Simulation summary

formula  system  theory  remark  E_HOMO − E_vac (atom side) [eV]  LUMO energy relative to the vacuum level on the atom's side [eV]
Pt adatom on free-standing h-BN monolayer with one 90°-rotated bond (Stone-Wales defect)  binding site reached from above, in-plane periodic sheet, 72 atoms per cell excluding the adatom  HSE06+rVV10 on r2SCAN+rVV10 geometries  the atom heals the defect  -5.75  -2.87
one Al atom on free-standing monolayer h-BN with a single B vacancy, at 6% biaxial tension  as adsorbed, periodic sheet model with 71 atoms  r2SCAN+rVV10  -  -6.18  -1.32
one Ga atom on free-standing monolayer h-BN with a single B vacancy whose 3 rim atoms are replaced by O  where it lands, in a periodic sheet of 71 atoms  HSE06+rVV10 on r2SCAN+rVV10 geometries  -  -2.89  -1.70
individual Ir atom on a substrate-free, vacancy-free h-BN single layer  as adsorbed, periodic sheet model with 72 atoms  r2SCAN+rVV10  -  -5.01  -3.19